Simulation summary

c-BN, point defect Ni_B, charge 0, spin 3/2, about Td symmetry, nucleus: Ni with 4 N at 1.79 Å, part of the defect and with the most spin
functional: PBEsol on HSE06 geometries
remark: transition-metal guests' couplings missed their lab check; the orbital term is left out, and may be large
⁶¹Ni anisotropic hyperfine interaction constant b (A∥ = a + 2b): 0.00 MHz

cubic O3Y2 (Ia-3, No. 206), point defect Ni_Y, charge -2, spin 1/2, on the Y site with 6 O at a mean 2.28 Å, about C1 symmetry, nucleus: Ni with 3 O at 2.01 to 2.06 Å, part of the defect and with the most spin
functional: DD-PBE0 on HSE06 geometries
remark: transition-metal guests' couplings missed their lab check; the orbital term is left out, and may be large
⁶¹Ni anisotropic hyperfine interaction constant b (A∥ = a + 2b): 73.3 MHz